Simulation summary

The (100) surface of Mn₂GaGe in I4mm (4.1 Å thick film) was studied in DFT-r2SCAN (remark: doubtful: it includes the strain energy of another functional's geometry), where its surface energy equals 1.2 J/m².